Calculated properties

According to SevenNet-l3i5+D3(BJ) (machine-learned potential), MgCd2Cl6 (space group C2/m, no. 12) has a volume of 24.1 A^3/atom.

At the HSE06 level, a (11-20) slab of CaAuAs (space group P6_3mc, no. 186) (slab thickness = 11.0 Å) shows a calculated lowest direct bandgap of 1.089 eV.

According to PBEsol, a cadmium substitutional on titanium (CdTi) in TiAl2 (space group C2/m, no. 12) (1 out of 18) (remark: doubtful: it relaxed to a cell whose proportions differ from the given one's by over 8%) has a substitution energy of 2.21 eV.

According to r2SCAN, a (10-11) slab of Au4In2Sb (space group R-3m, no. 166) (slab thickness = 15.6 Å) has a mean nearest-neighbour (NN) spacing of 2.769 Å, a slab thickness between the outermost nuclei of 14.35 Å and a minimum nearest-neighbour distance of 2.685 Å.

At the r2SCAN level, a (110) slab of La3InGe (space group Fmmm, no. 69) (slab thickness = 8.7 Å) shows a work function φ of 3.01 eV.

At the optB88-vdW level, ordered PtSe1.8Te0.2 (space group P3m1, no. 156) shows an electronic DOS in a window of about ±0.4 eV centered on the Fermi energy of 0.280 states/eV per atom.

According to PBEsol, a bismuth substitutional on selenium (BiSe) (4-fold site) in CuBSe2 (space group C2/m, no. 12) (1 out of 16) has a substitution energy of 1.65 eV.

At the r2SCAN+rVV10 level, a cadmium substitutional on lead (CdPb) in PbO2 (space group Pnma, no. 62) (6.25% Cd doping) shows an electronic DOS in a window of about ±0.4 eV centered on the Fermi energy of 0.652 states/eV per atom.

According to rev-vdW-DF2, Se substituting for As in BaMgAsH (space group P3m1) (1 in 9) has a calculated widest band gap in the vicinity of the Fermi level of 1.722 eV and a calculated HOMO-LUMO energy gap ΔEHL of 0.000 eV.

At the PET-MAD-S 1.6 (machine-learned potential) level, ordered Ba0.75Ca0.25Te0.5Se0.5 (space group Cmmm, no. 65) shows a ΔHf of -2.17 eV per atom.

According to HSE12, Mg3BN3 (space group P4/mmm, no. 123) has a calculated widest band gap in the vicinity of the Fermi level of 1.719 eV and a calculated HOMO-LUMO energy gap ΔEHL of 1.719 eV.

At the vdW-DF level, a neutral Ti-on-Au antisite in Ti3AuH3 (space group Pm-3n) (28-atom cell) shows an electronic DOS in a window of about ±0.4 eV centered on the Fermi energy of 0.564 states/eV per atom.